{"formula": "CrPd3Cu3", "case": "(0001) thin film, about 11 Å thick (on the ordered crystal's own axes)", "xc": "PBEsol", "remark": "not the ground state", "computed energy band gap [eV]": 0.00}
{"formula": "tetragonal YTaO4 (yttrium tantalate)", "sg": "I41md", "case": "(110) surface, 9.8 Å film", "xc": "r2SCAN", "E_vac − E_VBM [eV]": 7.38}
{"formula": "orthorhombic In3PAs2 (100)", "sg": "Imm2", "case": "8.5 Å film", "xc": "PBEsol", "E_vac − E_VBM [eV]": 5.02}
{"formula": "orthorhombic BaInSb", "sg": "Pnma", "case": "substitutional Ge on the Sb site (Ge_{Sb}), 1 in 8", "xc": "HSE06", "computed electronic gap between occupied and empty levels [eV]": 0.000}
{"formula": "tetragonal ZrTi2AgN", "sg": "P4/mmm", "xc": "PBEsol", "elastic stiffness constant C33 [GPa]": 346.8, "elastic stiffness constant C44 [GPa]": 68.94, "Poisson's ratio (Hill)": 0.281}
{"formula": "BaZnTiSe4", "case": "(100) thin film, about 12 Å thick (on the ordered crystal's own axes)", "xc": "HISS", "computed minimum direct band gap [eV]": 3.199}
{"formula": "tetragonal Sr5MgIn4 (110)", "sg": "P4/mmm", "case": "5.7 Å film", "xc": "r2SCAN", "workfunction [eV]": 2.64}
{"formula": "monoclinic Ca5N2S2", "sg": "C2/m", "xc": "vdW-DF3-opt2", "volume per atom [Å3/atom]": 20.3}